First-principles data

transition-state theory on rev-vdW-DF2//r²SCAN+rVV10 predicts that the reaction HfCl4 → HfCl3* + Cl* at a full inhibitor layer of aniline (bound by aniline → C6H6N* + ½ H2; 1.9 per nm²) on clean Ru(0001) surface (1.57 nm² cell, gas at 10 Pa) (remark: not checked against measurements; the product can fall back, so it assumes a further step that takes 1 s; with estimated vibrations) has a log10 of the net rate per site in s⁻¹, ignoring competing reactions (150 °C) of 2.7, a log10 of the net rate per site in s⁻¹, ignoring competing reactions (250 °C) of 2.3 and a log10 of the net rate per site in s⁻¹, ignoring competing reactions (350 °C) of 2.0.